Calculated properties

We ran LAK on r2SCAN geometries on α-Ga₂O₃ (R-3c) with Ce/(Ce+Ga) = 3.12% (1.3×10²¹ cm⁻³) (periodically repeated neutral dopants, lattice constants fixed at the undoped r2SCAN values, no SOC) (remark: not checked against measurements; dopant states pin the Fermi level, so the carrier count is an estimate; the valence band edge is ill-defined) and found that its mean energy of the minority-spin Ce f level in the conduction band (above the valence band edge) is 6.58 eV, its bottom of the minority-spin Ce f level in the conduction band (above the valence band edge) is 6.39 eV, its top of the minority-spin Ce f level in the conduction band (above the valence band edge) is 7.26 eV, its filling of the minority-spin Ce f level in the conduction band is 0.0 % and its share on Ce of the minority-spin Ce f level in the conduction band is 87 %.